Simulation summary

1. Ba<sub>2</sub>ZnTeO<sub>6</sub>(01-12) (space group R-3m), Ba termination above O: DFT-r2SCAN isotropic surface stress f (tensile positive) 0.8 N/m
2. zircon-type HfSiO<sub>4</sub>, B-for-O substitution (BO): DFT-HSE06 (remark: further charges may be stable) (2-/3-) level relative to the valence band maximum 6.10 eV, (2-/3-) level's depth below the conduction band minimum 1.13 eV
3. Na3ScF6 (space group P21/c), F vacancy, site 4e at 0.15 0.18 0.45: DD-RSH-CAM (+/0) level relative to the valence band maximum 10.87 eV, (+/0) level's depth below the conduction band minimum 3.06 eV, (0/-) level relative to the valence band maximum 11.74 eV, (0/-) level's depth below the conduction band minimum 2.20 eV
4. (Co<sub>0.75</sub>Rh<sub>0.25</sub>)<sub>2</sub>Si (space group Pnma), random mixed crystal: DFT-r2SCAN mean atomic volume 11 Å³/atom